| compound | symmetry | functional | result |
|---|---|---|---|
| ordered Mg0.8Zn0.2Se | Cmc21 | r2SCAN | density 3.62 g/cm³; energy above competing phases 7 meV/atom; cohesive energy 3.44 eV/atom |
| Sc11W12MoO48 | P2/m | r²SCANh | density 7.10 g/cm³; energy above competing phases 46 meV/atom |
| In11VMo12O48 | Cmmm | r²SCAN+U | density 6.25 g/cm³; energy above competing phases 14 meV/atom |
| Sr2InTaO6 | I4/m | r2SCAN | density 7.01 g/cm³; energy above competing phases 7 meV/atom; cohesive energy 6.05 eV/atom |